DFT results

According to PBEsol, the (100) surface of CoNiCu in C2/m (18.3 Å film) has a γ_surf of 2.6 J/m^2. At the SevenNet-0 (machine-learned potential) level, HfZrSe2Te2 in P2/m (remark: doubtful: it includes the strain energy of another functional's geometry) shows a ΔEf of -1.1 eV atom⁻¹. At the RPBE level, the (11-20) facet of Cu2AsBr in P3m1 (8.9 Å thin film) shows a D(E) averaged from about 0.2 eV below to about 0.2 eV above EF of 0.531 states/eV per atom. At the PBEsol level, a (10-10)-cut slab of palladium (approximately 9 Å thick, with Co on the outermost Pd sites) shows a mean NN distance of 2.509 Å, a thickness d from the bottommost to the topmost atom of 6.607 Å and a distance from a substituted site to the nearest host atom in the film of 2.509 Å. At the r2SCAN level, Na3BSeS2 in C2/c shows a ΔEf of -1.1 eV atom⁻¹. According to PBEsol, the point defect P_C in HfZrCN in R3m (1/7 substitution) has a D(E) averaged from about 0.4 eV below to about 0.4 eV above EF of 0.251 states/eV per atom. At the PBE level, a (11-20)-cut slab of CoFe (approximately 9 Å thick, with Ti on the outermost Fe sites) (remark: doubtful: the cells may differ in a second way, such as a distortion that only some of them made, so their differences needn't come from the stated change) shows a D(E) averaged from about 0.2 eV below to about 0.2 eV above EF of 1.149 states/eV per atom, a spin polarization near the Fermi level of -60.29 % and a maximum local spin moment of 2.689 μ_B. At the r2SCAN level, the point defect Ag_Cu in Al2Cu in P-3m1 (1/9 substitution) shows an a of 2.832 Å, a cell length c of 6.258 Å, a ⟨dNN⟩ (dopant site, 12-fold coordination) of 2.749 Å and a relative change in volume per atom of 1.571 %. According to r2SCAN, KNa3Ag8S6 in Cm has an average nearest-neighbor distance around K (CN = 13) of 3.408 Å and an average nearest-neighbor distance around Na (CN = 13) of 3.318 Å. According to PBE+D3(BJ), an isolated sheet of InAlTe3 in Cm (2-layer) has a WF of 5.0 eV. At the PET-OMAD-S+D3(BJ) (machine-learned potential) level, the (110) facet of chalcopyrite zinc tin diarsenide in I-42d (4.1 Å thin film) shows a γ_surf of 0.8 J/m^2. At the PBEsol level, the (11-20) surface of NiPt in R-3m (6.7 Å film) shows a total magnetic moment per atom of 0.5 μB per atom.